Calculations on cubic AlB3N4 (No. 215) (-3% uniaxial strain along [111]) with CAM-B3LYP yield a calculated electronic band gap of 8.15 eV.

Calculations on Cd4Zn2Se5Te (P3m1) (at 0.5 GPa) with HSE yield a calculated electronic band gap of 0.78 eV.

Calculations on hexagonal YNi3Ag2 (No. 191) with DFT-LDA yield a calculated electronic band gap of 0.00 eV.

With PBEsol0+SOC, we obtain for Cu4Zr2Se3S3 (Cm) a calculated electronic band gap of 1.78 eV.